Calculated properties

DFT-r2SCAN gives a two-dimensional crystal of S1 Se1 W1 (remark: doubtful) an electron affinity χ of 4.18 eV.